1. VCoSi(100) surface (Pnma, No. 62), 8.8-Å-thick slab: GGA-PBEsol mean nearest-neighbour distance 2.306 Å, slab thickness between the outermost nuclei 8.618 Å, minimum interatomic distance 2.209 Å
2. Hf3ZrS8 (P2/m, No. 10), two-dimensional crystal, 1-layer: HSE06@PBE ionization potential (IP) 6.9 eV
3. AlGaP2(11-20) surface (P3m1, No. 156), 7.8-Å-thick slab: LAK (remark: doubtful: it includes the strain energy of another functional's geometry) surface formation energy 0.9 J/m^2
4. MgCd4S4Te (I-4m2), (100) surface, 8.6 Å film: WC computed minimum direct band gap 1.264 eV